DFT results

Compound  Method  Computed band gap [eV]  experimental value
ottemannite Sn₂S₃  HSE06  1.59  band gap = 1.1 eV (single crystal, 300 K, indirect, XPS and IPES)